CsRbSmYS4 (Pmma) by the free ion's multiplets => μ_eff (free f ion, 300 K) 1.6 μB